First-principles data

MgZnAl (space group Imma)
functional: HSE
remark: without LO-TO splitting
ω_max(Γ): 374 cm⁻¹

ordered Zn₀.₅Mg₀.₅Se₀.₂₅Te₀.₇₅ (space group R3m), uniaxially strained by -2% along [112̄0]
functional: GGA-PBEsol
remark: without LO-TO splitting
ω_max(Γ): 291 cm⁻¹

La2PtPdP2 (space group P-6m2), +2% biaxial strain in the (0001) plane, other dimensions held
functional: GGA-PBEsol
remark: without LO-TO splitting
ω_max(Γ): 253 cm⁻¹

Li₄OI₂ (space group I4/mmm)
functional: r²SCAN
remark: doubtful: two programs disagree under PBEsol; without LO-TO splitting
ω_max(Γ): 594 cm⁻¹

RbHg₄P₂Bi (space group R3̄m)
functional: PET-MAD-S 1.6 (machine-learned potential)
remark: without LO-TO splitting
ω_max(Γ): 217 cm⁻¹

CdAgCsO₂ (space group C2/m), at the lattice parameters of CsNaCdO₂
functional: HSE
remark: without LO-TO splitting
ω_max(Γ): 489 cm⁻¹

ordered Hf₀.₅Zr₀.₅S₁.₅Te₀.₅ (space group P3m1)
functional: r2SCAN+D3(BJ)
remark: without LO-TO splitting
ω_max(Γ): 334 cm⁻¹

BaBiO2I (space group I4mm)
functional: r2SCAN+D3(BJ)
remark: without LO-TO splitting
ω_max(Γ): 404 cm⁻¹

Zr3FeO (space group Pm-3m)
functional: GGA-PBEsol
remark: not the ground state; without LO-TO splitting
ω_max(Γ): 571 cm⁻¹

Cu₂Hf₃ (space group I4/mmm), pressurized to 4 GPa
functional: MACE-MPA-0 (machine-learned potential)
remark: without LO-TO splitting
ω_max(Γ): 166 cm⁻¹

SnMgCa (space group Pnma)
functional: GGA-PBEsol
remark: without LO-TO splitting
ω_max(Γ): 248 cm⁻¹

Ga₅N₄Sb (space group Cm)
functional: r²SCAN
remark: without LO-TO splitting
ω_max(Γ): 609 cm⁻¹

TiN (titanium(III) nitride) (space group P6̄2m), at the lattice parameters of TiO
functional: SevenNet-0 (machine-learned potential)
remark: without LO-TO splitting
ω_max(Γ): 577 cm⁻¹

GaAgC₄N₄ (space group P4̄3m)
functional: GGA-PBEsol
remark: without LO-TO splitting
ω_max(Γ): 2239 cm⁻¹

Ru₂VSi (space group Fm3̄m), pressurized to 2.5 GPa
functional: HSE
remark: not the ground state; without LO-TO splitting
ω_max(Γ): 303 cm⁻¹

InRuBa₂O₆ (space group Fm3̄m), (111) plane strained biaxially by +1.5%
functional: GGA-PBEsol
remark: not the ground state; without LO-TO splitting
ω_max(Γ): 738 cm⁻¹

CoZnTi₄N₂ (space group Amm2), (010) plane strained biaxially by +1.2%
functional: r²SCAN
remark: without LO-TO splitting
ω_max(Γ): 611 cm⁻¹

CdZn3Se2Te2 (space group R3m), +2.25% uniaxial strain along [11-20]
functional: PET-OMat-S (machine-learned potential)
remark: without LO-TO splitting
ω_max(Γ): 210 cm⁻¹

CsGeSbI₆ (space group P312)
functional: optB88-vdW
remark: doubtful: it relaxed to a cell whose proportions differ from the given one's by over 8%; without LO-TO splitting
ω_max(Γ): 156 cm⁻¹

Zn₂HgBeMg₂Te₆ (space group C2), +6.75% shear deformation between [100] and [010]
functional: r²SCAN
remark: without LO-TO splitting
ω_max(Γ): 433 cm⁻¹

MoMg₃As₄ (space group Pmn2₁)
functional: HISS+SOC
remark: without LO-TO splitting
ω_max(Γ): 327 cm⁻¹

ScZn2 (space group P-3m1)
functional: HSE
remark: without LO-TO splitting
ω_max(Γ): 248 cm⁻¹

Au₃Sr₂Ge (space group R3̄m), (0001) plane strained biaxially by -1.5%
functional: MACE-MPA-0 (machine-learned potential)
remark: without LO-TO splitting
ω_max(Γ): 130 cm⁻¹

In₂SeI₄ (space group I4/mmm)
functional: GGA-PBEsol
remark: without LO-TO splitting
ω_max(Γ): 148 cm⁻¹